Computed values

compound & space group & system & theory & remark & result \\
\hline
Sn$_{6}$S$_{5}$Te & C2/m & on the lattice of Pb6S5Te & HSE06 hybrid DFT & - & calculated minimum vertical band gap 0.172 eV \\
ZrNbF$_{6}$ & Fm$\bar{3}$m & on the lattice of TiNbF6 & TPSS & doubtful: a missing or small moment may come from starting with too little spin, or none & near-Fermi-level density of states (DOS, window half-width ≈ 0.2 eV) 0.939 states/eV per atom \\
Y3CuSnS7 & P63 & - & PET-MAD-S 1.6 (machine-learned potential) & - & formation enthalpy -1.70 eV per atom \\
Zr$_{2}$Pd$_{4}$HgAu & Cmmm & - & r2SCAN meta-GGA & - & formation enthalpy -0.67 eV per atom \\